Computed values

| crystal | symmetry | system | theory | remark | result |
|---|---|---|---|---|---|
| Ca3Mg2Al7 | C2/m, No. 12 | - | GGA-PBEsol | - | bulk modulus B_0 55 GPa |
| La2YScO6 | R3, No. 146 | Ba substituting for La (site 2 of 2), 1 in 6 | optPBE-vdW | doubtful: it includes the strain energy of another functional's geometry | energy of substitution 3.96 eV |